Computed values

ordered Ge1.5Si1.5N4 (R-3m, No. 166), Sb on the Ge site (Sb_{Ge}) (6-fold site), site fraction 1/6 by PBEsol → lattice constant a 5.668 Å, lattice constant c 14.25 Å, mean distance from the doped site to its 6 nearest neighbours 2.083 Å, change in volume per atom 3.999 %
Ti3HfCN3 (R3m, No. 160), ε_biaxial = +4.5%, strain plane (0001) by PBEsol → lattice constant a 3.188 Å, lattice constant c 28.93 Å